[GGA-PBEsol] L12 Fe3Ni (Pm-3m, #221): formation energy per atom = 0.1 eV atom⁻¹